r2SCAN meta-GGA run on LaYPdGa (space group Amm2) finished: average net Bader charge per La atom = 1.28 e, average net Bader charge per Y atom = 1.56 e, average net Bader charge per Pd atom = -1.62 e, average net Bader charge per Ga atom = -1.22 e
r2SCAN meta-GGA run on Ca2LaMg9 (space group R-3m, rhombohedral) finished: CIELAB lightness L* = 84, CIE 1976 a* coordinate = 6, b* value = 0.00, CIELAB chroma C* = 6